With r2SCAN, we obtain for YSiBO5 (space group C2/c) an electronic permittivity by r2SCAN of 3.53.

With r2SCAN, we obtain for Al3YO6 (space group C2/c) an electronic permittivity by r2SCAN of 3.26.

Calculations on CuTlSiTe3 (space group P2221) with r2SCAN yield an electronic permittivity by r2SCAN of 12.32.

With r2SCAN, we obtain for TiHf5Th10O32 (space group P2) an electronic permittivity by r2SCAN of 4.51.

Calculations on Cs8AuTl3In5Ga3 (space group R3c) with r2SCAN yield an electronic permittivity by r2SCAN of 9.39.

With r2SCAN, we obtain for NaLiGa2Te4 (space group I-4) an electronic permittivity by r2SCAN of 6.23.

Calculations on AuBa2Sb (space group Fm-3m) with r2SCAN yield an electronic permittivity by r2SCAN of 15.32.

Calculations on Fe2P-type barium chloride with r2SCAN yield an electronic permittivity by r2SCAN of 3.12.

With r2SCAN, we obtain for Ba3In4O9 (space group R32) an electronic permittivity by r2SCAN of 4.31.

Calculations on WPbS4 (space group I41/a) with r2SCAN yield an electronic permittivity by r2SCAN of 9.92.

With r2SCAN, we obtain for AlGaMg6Li6P8 (space group F-43m) an electronic permittivity by r2SCAN of 6.44.

With r2SCAN, we obtain for gallium(III) oxide (space group Pbcn) an electronic permittivity by r2SCAN of 4.21. Experimentally, Ga2O3 (β, C2/m) has an electronic permittivity of 3.53.

With r2SCAN, we obtain for Ti2B2O7 (space group C2/m) an electronic permittivity by r2SCAN of 5.31.

Calculations on tribarium diantimonide (space group Pnma) with r2SCAN yield an electronic permittivity by r2SCAN of 8.73.

Calculations on magnesium metagermanate (space group Cc) with r2SCAN yield an electronic permittivity by r2SCAN of 2.66.

Calculations on BiBaS2F (space group Aem2) with r2SCAN yield an electronic permittivity by r2SCAN of 7.53.

With r2SCAN, we obtain for MoK3O5 (space group I4/m) an electronic permittivity by r2SCAN of 2.49.

Calculations on ZnNa2OF2 (space group Cmc21) with r2SCAN yield an electronic permittivity by r2SCAN of 2.23.

Calculations on AgNaF2 (space group R-3m) with r2SCAN yield an electronic permittivity by r2SCAN of 2.68.

Calculations on TiGeNOF9 (space group P213) with r2SCAN yield an electronic permittivity by r2SCAN of 2.22.

Calculations on KGaTe2 (space group I4/mcm) with r2SCAN yield an electronic permittivity by r2SCAN of 6.60.

Calculations on LuB3O6 (space group Ibam) with r2SCAN yield an electronic permittivity by r2SCAN of 3.10.

Calculations on aluminum nitride (space group Pa-3) with r2SCAN yield an electronic permittivity by r2SCAN of 5.23. Experimentally, AlN (P63mc) has an electronic permittivity of 4.6.

Calculations on Li3HTeO5 (space group P-1) with r2SCAN yield an electronic permittivity by r2SCAN of 3.08.